Q: What does DD-PBE0 on HSE06 geometries give for cobalt substituting for yttrium (Co(Y)) in cubic Y2O3 [Ia-3, cubic] (charge -2, spin 1, on the Y site with 6 O at a mean 2.28 Å, about C1 symmetry, nucleus: Y with 6 O at 2.23 to 2.36 Å, 3.27 Å from the atom with the most spin) (remark: hardly checked against measurements for such a metal; the isotropic part lacks core polarization)?
A: The isotropic ⁸⁹Y hyperfine coupling a is 3.46 MHz and the axial ⁸⁹Y hyperfine coupling b (A∥ = a + 2b) is 0.43 MHz.